First-principles data

NiSi (nickel silicide) (Pnma), point defect Pd_{Ni} | r2SCAN meta-GGA (remark: not checked against measurements) | ΔEf relative to the most stable Pd site (Ni-rich limit set by E_f = 0 for a native defect) 0.35 eV | ΔEf relative to the most stable Pd site (Si-rich limit set by E_f = 0 for a native defect) 0.00 eV | relative formation energy of Pd (most stable site = 0) at chemical potentials midway between the two limits 0.00 eV